r²SCAN+rVV10 predicts that Br1 Ga1 Se3 Zn2 [Pm] has a theoretical density of 5.03 g/cc, an energy above the convex hull of competing phases of 32 meV/atom and an energy of cohesion of 3.09 eV/atom. HSE (33% exact exchange) defect energies in mass action gives zinc-doped GaSb with a dopant concentration of 10^20.53 cm⁻³, grown at 700 °C and anion share 0.8 a base-10 logarithm of the hole concentration per cm³ of 20.50. a learned potential, on slabs that it relaxed and DFT didn't gives Zr2TlN [P63/mmc] an area-weighted surface energy of the Wulff shape (MLIP-relaxed slabs, no DFT relaxation) of 1.88 J m⁻², a Wulff area fraction of the main facet family from slabs relaxed with a machine-learning potential but not with DFT of 49 %, an equilibrium crystal shape (ECS) flatness (slabs relaxed by ML potential, not DFT) of 1, an elongation of the Wulff polyhedron based on surface slabs relaxed by a machine-learned force field instead of DFT of 1.16 and an equilibrium morphology sphericity (slabs optimised by ML potential, not by DFT) of 0.94. PBEsol predicts that Al2O3: α-Al2O3 with 4 N added and 2 O removed, in charge state −2, structure 07de19 has a total energy change from the initial state of -0.71 eV. DFT-r2SCAN predicts that Cu6 Rb1 Sb2 [R-3m] has a theoretical band gap of 0.00 eV. DFT-r2SCAN gives the (10-10) surface of Ac3Mg3Ni2Zn [P-62m] (no spin) a surface formation energy of 0.86 J m⁻². PET-MAD, by classical dynamics predicts that SnO2 [C2/m] (element: O, temperature: 1200, vacancies: 2) (remark: an upper limit) has a log₁₀ of the MD-simulated 1200 K O ionic conductivity σ (O vacancy fraction 2%, universal MLIP, may be an upper limit) of -2.40 S/cm. band alignment in G0W0 (on r²SCAN's bands) predicts that a (10-12)-oriented Bi1 F8 In1 surface [P6222] has an E_vac − E_VBM at the G0W0 level of 12.27 eV and an electron affinity χ of the lowest-energy surface from G_0W_0 of 6.64 eV. HSE06+D3 gives Cu3 Se2 Ta1 Te2 [P3m1] a theoretical density of 8.21 g/cc and an energy above the convex hull of competing phases of 150 meV/atom. PBE-D3 gives Mg-ZIF with F at the 2-, 4- and 5-positions of the linker a n of 1.257, a static dielectric constant ε_s of 1.87 and a theoretical density of 1.03 g/cc. DFT-PBE gives the (001) facet of ZrTe (zirconium monotelluride) [P4/nmm] a work function of 3.62 eV. r²SCAN gives magnesium-doped GaN with a dopant concentration of 10^18 cm⁻³, grown at 700 °C and anion share 1 a Fermi level position at 300 K of 0.171 eV and an acceptor binding energy of 0.218 eV.